WC predicts that Pb5S3Se2 in Immm (remark: doubtful: the gap is so narrow that the bands may be crossed or inverted) has a calculated lowest direct band-gap energy E_dir of 0.115 eV. DD-RSH-CAM predicts that orthorhombic lanthanum tantalate in Cmc2_1 (under biaxial strain of +3% in the (100) plane, other dimensions fixed) has a calculated lowest direct band-gap energy E_dir of 6.607 eV. HSE06 gives rhombohedral ScMgAlO4 in R3m a calculated lowest direct band-gap energy E_dir of 6.121 eV. HSE06 gives monoclinic In2AlP2As in Cm (external pressure of 0.5 GPa) a calculated lowest direct band-gap energy E_dir of 1.669 eV. MN12-SX predicts that tetragonal ruthenium tetroxide in I-42m (external pressure of 3 GPa) has a calculated lowest direct band-gap energy E_dir of 3.924 eV. HISS+SOC gives monoclinic CsSnH in P2_1/m a calculated lowest direct band-gap energy E_dir of 1.259 eV and a hole eff. mass (directional harmonic avg.) of 1.172 mₑ. Measurements on unstrained ZnSnP2 (I-42d) find a band gap of 1.66 eV. HSE06 predicts that tetragonal zinc tin phosphide in P-4m2 (under biaxial strain of -1% in the (001) plane) has a calculated lowest direct band-gap energy E_dir of 1.466 eV. HISS gives rhombohedral RaSrSeTe in R3m (in the BaSrSeTe lattice) a calculated lowest direct band-gap energy E_dir of 3.232 eV. LDA gives orthorhombic GaAl5P3As3 in Pmm2 (in the GaAl5P3Sb3 lattice) a calculated lowest direct band-gap energy E_dir of 0.945 eV. PBE0 gives ScGaAl2N4 in Cmmm (+2.4% uniaxial strain along [100]) a calculated lowest direct band-gap energy E_dir of 4.141 eV. HSE06 predicts that orthorhombic cadmium zirconate in Pnma (in the CaZrO3 lattice) has a calculated lowest direct band-gap energy E_dir of 3.985 eV. PBE0 predicts that tetragonal GeSi2 in I-4m2 (uniaxial [001] strain of -2.4%) has a calculated lowest direct band-gap energy E_dir of 1.449 eV. evGW@r²SCAN gives tetragonal Cs2BeO2 in I4/mmm a calculated lowest direct band-gap energy E_dir of 5.734 eV. HSE06 gives rhombohedral RbIrSe2 in R-3m a calculated lowest direct band-gap energy E_dir of 2.139 eV. HSE06 predicts that K3H2F in P-3m1 has a calculated lowest direct band-gap energy E_dir of 5.168 eV. HSE03 gives rhombohedral HgTlAs3O6 in R3 a calculated lowest direct band-gap energy E_dir of 3.006 eV, a hole eff. mass (directional harmonic avg.) of 1.265 mₑ, a G_Hill of 11.13 GPa, an isotropic Young's modulus in the Voigt–Reuss–Hill (VRH) scheme of 29.58 GPa, an elastic stiffness c11 of 41.00 GPa and an elastic stiffness c12 of 22.34 GPa.